Calculated properties

- SrZnAsF (space group P4/nmm): derived from a search for surface states (r2SCAN) semi-local surface gap normalised to the bulk value, Eg,surf/Eg,bulk 82 %
- Ga1 O9 Ta3 (space group Pmma): derived from a search for surface states (r2SCAN) (remark: the crystal distorts in a learned potential) semi-local surface gap normalised to the bulk value, Eg,surf/Eg,bulk 92 %